{"compound": "HfTi2Ni2Si3", "space_group": "#6", "method": "r2SCAN meta-GGA", "density of states within about 0.4 eV of the Fermi level [states/eV per atom]": 0.778}
{"compound": "Ti3Au5(110) surface", "space_group": "#123", "system": "12.0 Å thick film", "method": "DFT (PBEsol)", "calculated band gap [eV]": 0.00}
{"compound": "Zr5Te6", "space_group": "#164", "system": "point defect Bi_{Zr} (site 2 of 4), substituted fraction x = 1/15", "method": "r2SCAN meta-GGA", "density of states within about 0.4 eV of the Fermi level [states/eV per atom]": 0.559}
{"compound": "ordered Zr0.8Ti0.2C(110) surface", "space_group": "#139", "system": "9.2 Å thick film", "method": "HSE06 hybrid DFT", "work function [eV]": 4.05}